formula	space group	case	measured	functional	remark	result
O-loss channel forming Rh(OH)⁻ in DEA to gaseous RhO(OH)	-	-	-	PBE0-D3(BJ)//ωB97X-D3(BJ)	not checked against measurements; a ground state's spin is unsure	thermochemical threshold energy at 0 K 3.09 eV
gas-phase reaction Zn(nBu)Cl → ZnHCl + C4H8	-	C4H8: 1-butene	-	transition-state theory on CCSD(T)//PBE0-D3(BJ)	not checked against measurements	log10 of the high-pressure rate constant in s⁻¹ (200 °C) -9.4; log10 of the high-pressure rate constant in s⁻¹ (300 °C) -5.5; log10 of the high-pressure rate constant in s⁻¹ (400 °C) -2.7
slab model of the orthorhombic Pca21 HfO<sub>2</sub> (001) surface (free-standing, 6 cation layers)	-	polar c axis, +3% in-plane biaxial strain, 1 OH⁻ on the P+ face and 1 H⁺ on the P− face per 28 Å²	-	r2SCAN+rVV10	not checked against measurements; rough, as the bare film leaves this phase	energy change from the bare film (per pair of charges put on the faces, taking up H2O, negative if favorable) -0.877 eV
polar orthorhombic (Pca21) ZrO2 with Gd on 12.5% of the cation sites and compensating vacancies on 3.12% of the O sites	-	stress-free, one quasi-random Zr28Gd4O62 cell, single domain, axis 1 the long one and 3 along the polarization as counted from fluorite	-	PBEsol	not checked against measurements; a more distorted form of the stress-free polar phase is lower	elastic constant C11 323 GPa; elastic constant C22 348 GPa; elastic constant C33 360 GPa; elastic constant C23 132 GPa; elastic constant C13 119 GPa; elastic constant C12 138 GPa
gas-phase reaction AuMe3(py) → AuMe3 + pyridine	-	py: pyridine	-	a collision-limit estimate on ωB97M(2)//PBE0-D3(BJ)	not checked against measurements	log10 of an upper bound on the high-pressure rate constant in s⁻¹ (200 °C) 4.6; log10 of an upper bound on the high-pressure rate constant in s⁻¹ (300 °C) 7.2; log10 of an upper bound on the high-pressure rate constant in s⁻¹ (400 °C) 8.9
model SiOCH: methylated a-SiO<sub>2</sub>, 2.8 Si-CH<sub>3</sub> nm⁻², 1.4 OH nm⁻²	-	reaction O-H* + HfCp2Cl2 → O-Hf(C5H5)Cl2* + CpH (HfCp2Cl2 = dichlorobis(cyclopentadienyl)hafnium), 1.45 nm² periodic slab, gas held at 10 Pa	-	transition-state theory on optB88-vdW//r2SCAN+rVV10	r2SCAN+rVV10 missed its lab check on sticking probabilities; a lower path may exist; one patch of a glass that a learned potential made; the slab may have a lower form; with estimated vibrations	log10 of the net rate per site in s⁻¹, ignoring competing reactions (150 °C) -3.5; log10 of the net rate per site in s⁻¹, ignoring competing reactions (250 °C) -3.3; log10 of the net rate per site in s⁻¹, ignoring competing reactions (350 °C) -3.2; log10 of the net rate per site in s⁻¹, ignoring competing reactions (450 °C) -3.1
loss of one N atom from adsorbed CH<sub>3</sub>C(CH<sub>2</sub>)(CH<sub>3</sub>)N to the surface, forming CH<sub>3</sub>C(CH<sub>2</sub>)CH<sub>3</sub>* and N*, on Al-terminated Al<sub>3</sub>Ta(110)	-	-	-	harmonic transition-state theory on r2SCAN+rVV10//rev-vdW-DF2	the same calculation in rev-vdW-DF2 missed its lab check on barriers	log10 of the forward rate constant in s⁻¹ (200 °C) 5.6; log10 of the forward rate constant in s⁻¹ (300 °C) 7.0; log10 of the forward rate constant in s⁻¹ (400 °C) 8.0; log10 of the backward rate constant in s⁻¹ (300 °C, per site at unit coverages) 7.9
amorphous In-Ga-Zn oxide (In:Ga:Zn = 4:1:1)	-	H atom (of a hydroxyl; nearest O at 1.025 and 1.49 Å; its O has Zn at 1.99 Å (which has 5 O), Ga at 2.07 Å (5 O), In at 2.24 Å (6 O)) at interstitial H (charge +1; as a hydroxyl; nearest metals Zn at 2.3 Å, In at 2.6 Å, Ga at 2.7 Å, In at 2.7 Å and In at 2.9 Å)	-	r2SCAN	such values missed their lab check, which had only other elements; a learned potential made the glass; includes a lasting rearrangement of the glass	quadrupole coupling C_Q of ²H 0.138 MHz; field-gradient asymmetry η 0.06
RuI<sub>3</sub> on Al-terminated RuAl(100)	-	-	-	detailed balance with unit sticking on rev-vdW-DF2	this method missed its lab check on binding energies; some starts fell apart, so it may be short-lived	log10 of the desorption rate constant in s⁻¹ (200 °C) -41.9; log10 of the desorption rate constant in s⁻¹ (300 °C) -31.4; log10 of the desorption rate constant in s⁻¹ (400 °C) -24.1
aqueous reaction of HCl with NbO(OH)₂-NHNbO(OH)₂ (a model cluster for the oxidised surface of niobium nitride) that breaks the Nb–N bond	-	explicit solvation by 3 extra waters, 1 molar etchant in preassociated form, bond from metal to entering group formed first	-	LC-ωPBE-D3(BJ)/SMD//B3LYP-D4	this method missed its lab check; rough, as its top isn't a saddle; the metal has fewer neighbors than in many solids, so may react far more easily than its film; the metal may hold too few waters; ωB97M-V's barriers on metals are below measured ones; forms with a further bridge, which can be much lower, were left out	Gibbs energy barrier at 25 °C (largest rise from the reactants or any minimum reached first) 33.7 kJ/mol; log10 of the Eyring rate per bond in s⁻¹ (25 °C, 1 mol/L of preassociated etchant) 6.9
carbon-doped oxide (SiCOH) with one CH3 for every three Si (amorphous Si<sub>30</sub>C<sub>10</sub>O<sub>55</sub>H<sub>30</sub> model)	-	one N2 molecule, single-cell bottleneck, center-to-nearest-atom distance 1.83 Å in the pristine glass, closest approach 2.46 Å between N and H	-	r2SCAN+rVV10	not checked against measurements; the glass is a bond-switching model	barrier to permeation (highest point of the easiest path through the glass, relative to the free gas) 0.36 eV; barrier to diffusion (highest point of the easiest path through the glass, relative to the lowest site) 0.58 eV; zero-point correction to the barrier to permeation 0.04 eV
an SnS-type monolayer of SnS	-	at +4% strain along the armchair axis with the other axis held, relaxed from a polar start	-	r2SCAN	not checked against measurements	lattice constant along the armchair axis 4.664 Å; lattice constant along the zigzag axis 3.946 Å; thickness between its outer atomic planes 2.91 Å; polar displacement of the metals along the armchair axis 0.609 Å; in-plane 2D polarization 419 pC/m; effective charge of a metal atom over its polar displacement 4.0 e
AlH(CH<sub>3</sub>)<sub>2</sub>(ads) + TiCl<sub>4</sub>(ads) → AlH(CH<sub>3</sub>)<sub>2</sub>Cl(ads) + TiCl<sub>3</sub>(ads) on Al-terminated γ-TiAl(110)	-	-	-	RPBE//rev-vdW-DF2	-	activation barrier from the separately adsorbed reactants 0.76 eV
the reaction CH3C* → CH3* + C* on Si-terminated TaSi2(10-12)	-	-	-	harmonic transition-state theory on RPBE//rev-vdW-DF2	the surface itself rearranges	log10 of the forward rate constant in s⁻¹ (200 °C) -7.8; log10 of the forward rate constant in s⁻¹ (300 °C) -4.0; log10 of the forward rate constant in s⁻¹ (400 °C) -1.4; log10 of the backward rate constant in s⁻¹ (300 °C, per site at unit coverages) 1.3
(20-21) TB in WC-type MoP	-	-	-	r2SCAN	not checked against measurements	work of separation to the crystal's plain, relaxed faces 2.87 J/m²; work of cleaving the perfect crystal on the boundary's planes 4.47 J/m²
clean Si(001)-(2×1) surface	-	reaction AsH3(g) → AsH2* + H* (dissociative adsorption; AsH2 goes to the Si atom and H to the C atom) at the two atoms of one dimer (bare Si and bare C), surface supercell of 2.36 nm²	-	transition-state theory on HSE06-D3(BJ)//r2SCAN+rVV10	r2SCAN+rVV10 missed its lab check on barriers	log10 of the rate constant of crossing the barrier in s⁻¹ (from the adsorbed state, 800 °C) 9.8; log10 of the rate constant of crossing the barrier in s⁻¹ (from the adsorbed state, 1000 °C) 10.2
gaseous TaOBr2	-	name: dibromooxotantalum	-	ωB97X-D3(BJ)	-	zero-point energy 0.119 eV
low-density amorphous InGaZnO<sub>4</sub> (5.53 g/cm³)	-	O atom (bonded to 3 In and 1 Zn at 2.04 to 2.55 Å), quenched, defect-free, sample ID 8	-	r2SCAN	such values missed their lab check; a learned potential made the glass	quadrupole coupling C_Q of ¹⁷O 2.62 MHz; field-gradient asymmetry η 0.45
WC	P-6m2	substitutional Mo impurity at the W site, chemical-potential range limited by precipitation of the pure elements or by vacancies forming spontaneously, without other compounds as competing phases	-	RPBE on r2SCAN geometries	not checked against measurements	solution energy (W-rich, Mo from bulk Mo) 0.04 eV; solution energy (C-rich, Mo from bulk Mo) -0.36 eV
hexagonal VB<sub>2</sub>	-	at the r2SCAN equilibrium geometry	-	HSE06 + Boltzmann transport with a constant mean free path	not checked against measurements	transverse orbital magnetoresistance Δρ/ρ (averaged over three axes, with field times mean free path at 100 T nm) 0.38 %; transverse orbital magnetoresistance Δρ/ρ (averaged over three axes, with field times mean free path at 1000 T nm) 18 %; longitudinal orbital magnetoresistance Δρ/ρ (averaged over three axes, with field times mean free path at 100 T nm) 0.16 %; longitudinal orbital magnetoresistance Δρ/ρ (averaged over three axes, with field times mean free path at 1000 T nm) 7.9 %
zinc-blende CdS	F-43m	Cr on Cd's site	CdS (P63mc): defect level below the conduction band = 1.5 eV (for Cr, donor, Cr2+(d4), approximate value), defect level below the conduction band = 1.5 eV (for Cr, donor, ionization of Cr2+, approximate)	HSE06	less sure for a partly filled d or f shell; a charge may not be stable; this method missed its lab check	transition level above valence band (+2/+1) 0.05 eV; transition level below conduction band (+2/+1) 2.06 eV
hexafluorobutadiene adsorbed on Si(100)-(2×1), with one OH and one H on each dimer, and every OH on the same side of the row	-	coverage 0.85 per nm², reacted: split into C4F5 (on Si) and F (on Si), 1 C-F bond opened	-	r2SCAN+rVV10	not checked against measurements; other products may be lower	reactive adsorption energy from the gas (negative if exothermic) -2.88 eV
the gas-phase dissociation W(OMe)3 → W(OMe)2 + OCH3	-	-	-	B2GP-PLYP-D3(BJ)//ωB97X-D3(BJ)	not checked against measurements; a ground state's spin is unsure	bond dissociation energy at 0 K 3.68 eV
reaction Mo(cyclo[CCHCHCHCHCH])(C6H6)* → Mo(C6H6)* + cyclo[CCHCHCHCHCH]* on Si-terminated tetragonal MoSi2(112)	-	-	-	RPBE//rev-vdW-DF2	the path may rise further; only an estimate, as no saddle converged	activation barrier from the adsorbed reactant 0.64 eV
non-crystalline Al<sub>2</sub>O<sub>3</sub> with 7.2 surface OH groups per square nanometer	-	inhibitor layer of 1,2,4-triazole (bound by triazole + OH* → C2H2N3* + H2O), supercell area of 1.11 nm²	-	r2SCAN+rVV10	this method missed its lab check on layers' densities and losses; another form might fill its gaps; one patch of a glass that a learned potential made; sensitive to the site; some protons have moved; the slab has a lower form	saturation coverage (until sites run out or further molecules gain over 0.6 eV less than the first) 2.7 molecules per nm²
the reaction CH2CCHCCH* → CH2CCHCC* + H* on Al/Ni-terminated NiAl(110)	-	-	-	harmonic transition-state theory on RPBE//rev-vdW-DF2	-	log10 of the forward rate constant in s⁻¹ (200 °C) 3.4; log10 of the forward rate constant in s⁻¹ (300 °C) 5.1; log10 of the forward rate constant in s⁻¹ (400 °C) 6.3; log10 of the backward rate constant in s⁻¹ (300 °C, per site at unit coverages) 6.6; log10 of the reaction probability per collision from the gas (300 °C) -1.7
Si dangling bond (backed by two Si and one O) with added OH near the interface of Al2O3 on Si(001)	-	0.6 Å into the silicon from its lower (001) interface with Al<sub>2</sub>O<sub>3</sub> (interface 2)	-	HISS	one site in one model; shallow levels aren't counted; a lower structure may be missing; the passivant also bonds to other atoms	stable charge across the gap of Si 0.00 e
layer of atomic O on the Ir(111) surface	-	O areal density 10.3 atoms nm⁻²	-	r2SCAN+rVV10 on rescaled rev-vdW-DF2 geometries	the same calculation in rev-vdW-DF2 missed its lab check on pure metals	mean adsorption energy per O atom (O taken from gaseous H2O minus H2, negative if exothermic) 0.86 eV
H<sub>2</sub>O⁺ + GaCl<sub>3</sub> + 2e⁻ fragmentation channel of gas-phase GaCl<sub>3</sub>(OH<sub>2</sub>) under electron impact	-	-	-	PBE0-D3(BJ)//ωB97X-D3(BJ)	not checked against measurements	thermochemical threshold energy at 0 K 13.18 eV
clean Ru(0001)	-	reaction Ru(dmbd)(CO)3 → C9H9O3Ru* + H* (by C-H scission; Ru(dmbd)(CO)3 = tricarbonyl(2,3-dimethylbutadiene)ruthenium) at a full inhibitor layer of acetic acid (bound by AcOH → C2H3O2* + ½ H2; 7.6 per nm²), less one molecule per cell,, 1.57 nm² periodic slab, gas held at 10 Pa	-	transition-state theory on optB88-vdW//r2SCAN+rVV10	not checked against measurements; a product has no bond to the surface, and might desorb; with estimated vibrations	log10 of the reverse rate constant in s⁻¹ (250 °C) 2.6
clean W(110)	-	(3-aminopropyl)triethoxysilane adsorbed, supercell area of 1.13 nm²	-	r2SCAN+rVV10	-	change in the cell's dipole moment on adsorption (positive if its positive end points outward) 1.52 e Å; change in work function on adsorption -2.43 eV; zero-point correction to the adsorption energy -0.01 eV; harmonic entropy of adsorption (250 °C, 1 bar) -253 J/(mol K)
bare TiN(100)	-	Si atom (bonded to 2 H and 2 Cl, and to N of the surface) of intact adsorbed SiH2Cl2, coverage 0.86 per nm²	-	r2SCAN ΔSCF on r2SCAN+rVV10 geometries	its lab check passed, but had no case like this; at best metastable, as a reacted form is lower	core-level Si 2p3/2 binding energy (from the Fermi level, calibrated to one measured line) 101.93 eV